bare (010) surface plane of NiSi (Pnma indexing, shortest cell edge along b), (cyclopentadienyl)tris(dimethylamido)hafnium adsorbed, 1.13 nm² supercell by transition-state theory on r²SCAN+rVV10 (remark: not checked against measurements; the slab has a lower form) -> Arrhenius activation energy of molecular desorption (250 °C) 2.20 eV, log10 of the prefactor of molecular desorption in s⁻¹ (250 °C) 22.1, log10 of the rate constant of molecular desorption in s⁻¹ (150 °C) -4.2, log10 of the rate constant of molecular desorption in s⁻¹ (250 °C) 0.8, log10 of the rate constant of molecular desorption in s⁻¹ (350 °C) 4.2, log10 of the rate constant of molecular desorption in s⁻¹ (450 °C) 6.7
TiN (100), bare, bis(ethylcyclopentadienyl)manganese adsorbed, 1.16 nm² supercell by transition-state theory on rev-vdW-DF2//r²SCAN+rVV10 (remark: not checked against measurements; crowded by its periodic images; the adsorbed molecule has a nearly broken bond; the gas's spin state is unsure) -> Arrhenius activation energy of molecular desorption (250 °C) 1.68 eV, log10 of the rate constant of molecular desorption in s⁻¹ (150 °C) 0.1, log10 of the rate constant of molecular desorption in s⁻¹ (250 °C) 4.0, log10 of the rate constant of molecular desorption in s⁻¹ (350 °C) 6.5, log10 of the rate constant of molecular desorption in s⁻¹ (450 °C) 8.4
Ru(0001) + (2×2)-O_hcp at θ = 1/4, tricarbonyl(trimethylenemethane)ruthenium adsorbed on a full inhibitor layer of aniline (bound by aniline → C6H6N* + ½ H2; 4.0 per nm²), less one molecule per cell,, 1.76 nm² supercell by transition-state theory on rev-vdW-DF2//r²SCAN+rVV10 (remark: not checked against measurements; with estimated vibrations) -> Arrhenius activation energy of molecular desorption (250 °C) 0.71 eV, log10 of the rate constant of molecular desorption in s⁻¹ (150 °C) 9.1, log10 of the rate constant of molecular desorption in s⁻¹ (250 °C) 10.7, log10 of the rate constant of molecular desorption in s⁻¹ (350 °C) 11.8
hydroxylated rutile SnO2(110) with terminal and bridging OH at 4.7 and 4.7 per nm² respectively, MoO2Cl2 adsorbed on a full inhibitor layer of (dimethylamino)trimethylsilane (bound by SiMe3(NMe2) + H* → SiC3H9* + C2H7N; 2.3 per nm²), less one molecule per cell,, 1.29 nm² supercell by transition-state theory on HSE06-D3(BJ)//r²SCAN+rVV10 (remark: not checked against measurements; sensitive to the slab's thickness; with estimated vibrations) -> Arrhenius activation energy of molecular desorption (400 °C) 1.10 eV, log10 of the rate constant of molecular desorption in s⁻¹ (250 °C) 6.8, log10 of the rate constant of molecular desorption in s⁻¹ (400 °C) 9.2, log10 of the rate constant of molecular desorption in s⁻¹ (550 °C) 10.7
amorphous SiO2 with 4.1 OH per 100 Å² of surface, dicarbonyl(methylcyclopentadienyl)(nitrosyl)molybdenum adsorbed on a full inhibitor layer of (dimethylamino)trimethylsilane (bound by SiMe3(NMe2) + H* → SiC3H9* + C2H7N; 2.8 per nm²), less one molecule per cell,, 1.45 nm² supercell by transition-state theory on rev-vdW-DF2//r²SCAN+rVV10 (remark: not checked against measurements; one patch of a glass that a learned potential made; the slab has a lower form; with estimated vibrations) -> Arrhenius activation energy of molecular desorption (250 °C) 0.54 eV, log10 of the rate constant of molecular desorption in s⁻¹ (150 °C) 11.4, log10 of the rate constant of molecular desorption in s⁻¹ (250 °C) 12.7
clean (110) facet of Mo, Mo(CO)6 adsorbed on a full inhibitor layer of acetic acid (bound by AcOH → C2H3O* + O* + ½ H2; 3.9 per nm²), less one molecule per cell,, 1.54 nm² supercell by transition-state theory on optB88-vdW//r²SCAN+rVV10 (remark: not checked against measurements; with estimated vibrations) -> Arrhenius activation energy of molecular desorption (250 °C) 0.77 eV, log10 of the rate constant of molecular desorption in s⁻¹ (150 °C) 7.2, log10 of the rate constant of molecular desorption in s⁻¹ (250 °C) 9.0, log10 of the rate constant of molecular desorption in s⁻¹ (350 °C) 10.2
clean (110) facet of W, MoO2Br2 adsorbed on a full inhibitor layer of butanethiol (bound by BuSH → C4H9S* + ½ H2; 6.1 per nm²), 1.48 nm² supercell by transition-state theory on optB88-vdW//r²SCAN+rVV10 (remark: not checked against measurements; the adsorbed precursor is ionized, so this holds only at about one per cell; with estimated vibrations) -> Arrhenius activation energy of molecular desorption (400 °C) 0.69 eV, log10 of the rate constant of molecular desorption in s⁻¹ (250 °C) 10.3, log10 of the rate constant of molecular desorption in s⁻¹ (400 °C) 11.8, log10 of the rate constant of molecular desorption in s⁻¹ (550 °C) 12.7
bare CoSi2(111), ending in a Si-Co-Si trilayer, tetrakis(dimethylamido)hafnium adsorbed on a full inhibitor layer of (dimethylamino)trimethylsilane (bound by SiMe3(NMe2) → SiC5H14N* + H*; 2.7 per nm²), 1.10 nm² cell by transition-state theory on r²SCAN+rVV10 (remark: not checked against measurements; with estimated vibrations) -> Arrhenius activation energy of molecular desorption (250 °C) 0.64 eV, log10 of the prefactor of molecular desorption in s⁻¹ (250 °C) 19.1, log10 of the rate constant of molecular desorption in s⁻¹ (150 °C) 11.5, log10 of the rate constant of molecular desorption in s⁻¹ (250 °C) 13.0
hydroxylated (0001) surface of hexagonal La2O3 with 10.0 OH groups per nm², HfCl4 adsorbed on a full inhibitor layer of aniline (bound by aniline + OH* → C6H6N* + H2O; 3.3 per nm²), 1.20 nm² supercell by transition-state theory on HSE06-D3(BJ)//r²SCAN+rVV10 (remark: not checked against measurements; the slab has a lower form; the surface has many forms, and lower ones may exist; with estimated vibrations) -> Arrhenius activation energy of molecular desorption (250 °C) 0.80 eV, log10 of the rate constant of molecular desorption in s⁻¹ (150 °C) 9.6, log10 of the rate constant of molecular desorption in s⁻¹ (250 °C) 11.5, log10 of the rate constant of molecular desorption in s⁻¹ (350 °C) 12.7
bare Co(0001), bis(cyclopentadienyl)ruthenium adsorbed, 0.84 nm² cell by transition-state theory on rev-vdW-DF2//r²SCAN+rVV10 (remark: this method missed its lab check on desorption; crowded by its periodic images; the adsorbed molecule has a nearly broken bond) -> Arrhenius activation energy of molecular desorption (250 °C) 1.29 eV, log10 of the rate constant of molecular desorption in s⁻¹ (150 °C) 0.6, log10 of the rate constant of molecular desorption in s⁻¹ (250 °C) 3.6, log10 of the rate constant of molecular desorption in s⁻¹ (350 °C) 5.6, log10 of the rate constant of molecular desorption in s⁻¹ (450 °C) 7.0
wurtzite-structure (B4) CoO(0001) with 5.7 bridging OH per nm², standing in for the native oxide of cobalt, tetrakis(dimethylamido)hafnium adsorbed on a full inhibitor layer of butylphosphonic acid (bound by BuPO3H2 → PC4H10O3* + H*; 2.8 per nm²), 1.40 nm² supercell by transition-state theory on optB88-vdW//r²SCAN+rVV10 (remark: not checked against measurements; this method nearly closes the oxide's gap; with estimated vibrations) -> Arrhenius activation energy of molecular desorption (250 °C) 1.23 eV, log10 of the rate constant of molecular desorption in s⁻¹ (150 °C) 4.4, log10 of the rate constant of molecular desorption in s⁻¹ (250 °C) 7.3, log10 of the rate constant of molecular desorption in s⁻¹ (350 °C) 9.1
NH2- and H-passivated Si(100)-(2×1) with one of each on every dimer and the NH2 groups lined up on a single side of the row, tetrakis(dimethylamido)hafnium adsorbed on a full inhibitor layer of butanethiol (bound by BuSH + NH2* → C4H9S* + NH3; 3.4 per nm²), less one molecule per cell,, 1.18 nm² supercell by transition-state theory on HSE06-D3(BJ)//r²SCAN+rVV10 (remark: not checked against measurements; with estimated vibrations) -> Arrhenius activation energy of molecular desorption (250 °C) 0.75 eV, log10 of the rate constant of molecular desorption in s⁻¹ (150 °C) 10.1, log10 of the rate constant of molecular desorption in s⁻¹ (250 °C) 11.8, log10 of the rate constant of molecular desorption in s⁻¹ (350 °C) 13.0